Within GGA-PBEsol, WZrSi₂ (space group #11) (remark: without LO-TO splitting) is found to have a highest-frequency Γ mode without LO–TO splitting of 444 1/cm.
CdAl₂GeN₄ (space group #121) was studied in r²SCAN (remark: without LO-TO splitting), where its highest-frequency Γ mode without LO–TO splitting equals 737 1/cm.
Within MACE-MPA-0 (machine-learned potential), Co₃Zn (space group #123) (remark: without LO-TO splitting) is found to have a highest-frequency Γ mode without LO–TO splitting of 245 1/cm.
Within PET-OMat-S (machine-learned potential), LaInAlGe₂ (space group #156) (remark: without LO-TO splitting) is found to have a highest-frequency Γ mode without LO–TO splitting of 225 1/cm.